First-principles data

According to PBEsol on HSE06 geometries, N on O's site next to a vacancy of O in hexagonal La2O3 (P-3m1) (charge 0, spin 1/2, on the O site with 6 La at a mean 2.73 Å and the O site with 4 La at a mean 2.39 Å, about Cs symmetry, nucleus: La with 6 O at 2.30 to 2.73 Å, with the most spin) (remark: the isotropic part lacks core polarization) has an isotropic HFCC for lanthanum-139 of 154 MHz and a lanthanum-139 axial hyperfine parameter b (with A∥ = a + 2b) of 22.6 MHz.